With PET-OMat-S (machine-learned potential), we obtain for CaGa2As2 (R-3m, #166) a volume of 23.7 Å³ per atom. Calculations on CoAuC2 (Amm2, #38) with DFT (LDA) yield a net moment of 0.41 μB per atom.